crystal	case	theory	remark	result
isolated slab with 6 metal-atom layers built from bulk ferroelectric Pca21 ZrO2 in the (001) orientation	polar axis c, each side gains 2 NH3 for every 27 Å² cell, face names follow the film's polarization when cut	HSE06 on r2SCAN+rVV10 geometries	not checked against measurements; the film left that phase as it relaxed, and what it became depends on the search	slab energy in excess of the bulk crystal and free NH3 at 0 K, divided by the total area of both surfaces 0.614 J/m²; energy with respect to the bulk monoclinic (P21/c) phase and isolated NH3 at 0 K 233.2 meV per cation
a free-standing (001) film of 6 cation layers cut from polar orthorhombic (Pca21) Hf0.5Zr0.5O2	polar axis c, Hf and Zr in alternate planes, with 2 NH3 taken up on each face per 26 Å² cell, faces named by its polarization as cut	LDA on r2SCAN+rVV10 geometries	not checked against measurements; the film left that phase as it relaxed, and what it became depends on the search	slab energy in excess of the bulk crystal and free NH3 at 0 K, divided by the total area of both surfaces 0.088 J/m²; energy with respect to the bulk monoclinic (P21/c) phase and isolated NH3 at 0 K 68.0 meV per cation
isolated slab with 8 metal-atom layers built from bulk ferroelectric Pca21 HfO2 in the (101) orientation	polar axis along c, 1 HCl adsorbed on each surface per 36 Å² cell	r2SCAN+rVV10	not checked against measurements; includes the effect of the field from its faces' net charge; it may have no barrier to the lower form; only metastable	slab energy in excess of the bulk crystal and free HCl at 0 K, divided by the total area of both surfaces 1.075 J/m²; energy with respect to the bulk monoclinic (P21/c) phase and isolated HCl at 0 K 349.9 meV per cation; ΔE_ads per HCl vs. the bare slab (exothermic if negative) -2.942 eV; E − E_min (E_min: lowest energy found for this film) 47 meV per cation
(0001)-cut slab of B4 (wurtzite, P63mc) AlN with 6 cationic layers and vacuum on both sides	2×2 lateral supercell (A = 33 Å²), F⁻ anions added on the positive polar face and H⁺ cations on the negative one, 2 per face	one-shot HSE06 on r2SCAN+rVV10 orbitals and geometries	not checked against measurements; includes the effect of the field from its faces' net charge	slab energy in excess of the bulk crystal and free HF at 0 K, divided by the total area of both surfaces 0.783 J/m²; energy above the bulk hexagonal wurtzite phase (P63mc) plus free HF at 0 K 135.8 meV per cation